NaCaYF6 (space group P3, trigonal) was studied in HISS, where its elastic constant C33 equals 161.6 GPa, its elastic constant C44 equals 51.50 GPa, its Poisson's ratio (Hill average) equals 0.264, its longitudinal speed of sound in a polycrystal equals 6.135 km/s, its transverse speed of sound in a polycrystal equals 3.476 km/s and its elastic Debye temperature equals 500.3 K.
CaPtN (space group P4_2/mmc, tetragonal) was studied in hybrid DFT (HSE06), where its elastic constant C33 equals 118.7 GPa, its elastic constant C44 equals 31.51 GPa, its Poisson's ratio (Hill average) equals 0.315, its longitudinal speed of sound in a polycrystal equals 4.669 km/s, its transverse speed of sound in a polycrystal equals 2.429 km/s and its elastic Debye temperature equals 315.3 K.
TiMoSi2C4 (space group P3m1, trigonal) was studied in hybrid DFT (HSE06), where its elastic constant C33 equals 376.4 GPa, its elastic constant C44 equals 66.68 GPa, its Poisson's ratio (Hill average) equals 0.309, its longitudinal speed of sound in a polycrystal equals 8.717 km/s, its transverse speed of sound in a polycrystal equals 4.578 km/s and its elastic Debye temperature equals 674.0 K.
Within DFT (PBEsol), Sc3ZnN (space group P63/m) is found to have an elastic constant C33 of 188.4 GPa, an elastic constant C44 of 12.48 GPa and a Poisson's ratio (Hill average) of 0.326.
InAl3Sb4 (space group I4/mmm) was studied in DFT (PBEsol), where its elastic constant C33 equals 134.5 GPa, its elastic constant C44 equals 6.06 GPa and its Poisson's ratio (Hill average) equals 0.382.
Within DFT (PBEsol), Pb2CdSnS4 (space group R3m, rhombohedral) is found to have an elastic constant C33 of 91.16 GPa, an elastic constant C44 of 33.11 GPa, a Poisson's ratio (Hill average) of 0.323, a longitudinal speed of sound in a polycrystal of 3.846 km/s, a transverse speed of sound in a polycrystal of 1.965 km/s and an elastic Debye temperature of 228.4 K.
Within HSE06+D3(BJ), TaMoS3Te (space group P3m1, trigonal) is found to have an elastic constant C33 of 94.11 GPa, an elastic constant C44 of 18.33 GPa and a Poisson's ratio (Hill average) of 0.242.
Ni2CuAl3 (space group P-3m1, trigonal) was studied in DFT (r2SCAN), where its elastic constant C33 equals 333.3 GPa, its elastic constant C44 equals 72.22 GPa, its Poisson's ratio (Hill average) equals 0.285, its longitudinal speed of sound in a polycrystal equals 6.758 km/s, its transverse speed of sound in a polycrystal equals 3.703 km/s and its elastic Debye temperature equals 535.9 K.
ScPt2In (space group P4/mmm, tetragonal) was studied in hybrid DFT (HSE06), where its elastic constant C33 equals 251.4 GPa, its elastic constant C44 equals 63.75 GPa and its Poisson's ratio (Hill average) equals 0.340.
Within hybrid DFT (HSE06), TiVZn4 (space group P4/mmm, tetragonal) is found to have an elastic constant C33 of 144.2 GPa, an elastic constant C44 of 102.7 GPa, a Poisson's ratio (Hill average) of 0.264, a longitudinal speed of sound in a polycrystal of 5.325 km/s, a transverse speed of sound in a polycrystal of 3.016 km/s and an elastic Debye temperature of 410.5 K.
Within hybrid DFT (HSE06), YCo2BSi (space group I4mm, tetragonal) is found to have an elastic constant C33 of 155.5 GPa, an elastic constant C44 of 137.0 GPa, a Poisson's ratio (Hill average) of 0.178, a longitudinal speed of sound in a polycrystal of 6.882 km/s, a transverse speed of sound in a polycrystal of 4.308 km/s and an elastic Debye temperature of 605.2 K.
Within HSE06+D3(BJ), HfTi3S3Se5 (space group P3m1, trigonal) is found to have an elastic constant C33 of 63.93 GPa, an elastic constant C44 of 22.14 GPa and a Poisson's ratio (Hill average) of 0.195.